CuCl + N₂O → CuOCl + N₂ (O transfer, gas phase) / PBE0-D3(BJ)//ωB97X-D3(BJ) (remark: the same calculation in ωB97M-V missed its lab check on activation energies) / relative enthalpy of the triplet transition state for step 1 of 2 at 298 K (separated reactants = 0) 147.7 kJ mol⁻¹
gas-phase ligand exchange Cu(Me-amd) + SiH3N(CH3)2 → Cu(N(CH3)2) + SiH3N(C(CH3)(NCH3))(CH3), Me-amd: N,N'-dimethylacetamidinate / r2SCAN-D4//ωB97X-D3(BJ) (remark: not checked against measurements) / H(TS) − ΣH(isolated starting reactants) at 298 K for step 1 of 2 on the singlet path -100.5 kJ mol⁻¹
the gas-phase ligand exchange SiBr4 + AlH3 → SiHBr3 + AlH2Br / PW6B95-D3(BJ)//ωB97X-D3(BJ) (remark: not checked against measurements) / H(TS) − ΣH(isolated starting reactants) at 298 K for step 2 of 2 on the singlet path -8.7 kJ mol⁻¹
the gas-phase abstraction RhCl(CO)2 + SiCl3 → Rh(CO)2 + SiCl4 / PW6B95-D3(BJ)//ωB97X-D3(BJ) (remark: the same calculation in ωB97M-V missed its lab check on activation energies; the saddle lies below the separated products; part of the path wasn't followed, so the barrier may be higher) / transition-state enthalpy at 298 K (relative to the separated reactants, doublet path) -115.3 kJ/mol
gas-phase addition pathway from MoO₂I₂ + HCHO to Mo(HCOO)(OH)I₂ / CCSD(T)//ωB97X-D3(BJ) (remark: not checked against measurements; its basis overbinds saddles with such heavy atoms, so the barrier is probably too low) / H(TS) − ΣH(isolated starting reactants) at 298 K for step 1 of 2 on the singlet path 79.3 kJ mol⁻¹
the gas-phase ligand exchange Ru(EtCp)2 + AlCl3 → Ru(EtCp)Cl + Al(EtCp)Cl2 / r2SCAN-D4//ωB97X-D3(BJ) (remark: not checked against measurements) / H(TS) − ΣH(isolated starting reactants) at 298 K for step 1 of 2 on the singlet path 32.9 kJ mol⁻¹
gas-phase protolysis Ru(EtCp)(dmpd) + HCl → Ru(EtCp)Cl + Hdmpd, Hdmpd: 2,4-dimethyl-1,3-pentadiene, dmpd: 2,4-dimethylpentadienyl / r2SCAN-D4//ωB97X-D3(BJ) (remark: the same calculation in ωB97M-V missed its lab check on activation energies) / H(TS) − ΣH(isolated starting reactants) at 298 K for step 1 of 2 on the singlet path 4.8 kJ mol⁻¹
the gas-phase protolysis NbCl5 + N2H4 → Nb(NH2NH)Cl4 + HCl / ωB97M-V//ωB97X-D3(BJ) (remark: this method missed its lab check on activation energies) / H(TS) − ΣH(isolated starting reactants) at 298 K for step 2 of 2 on the singlet path -27.3 kJ mol⁻¹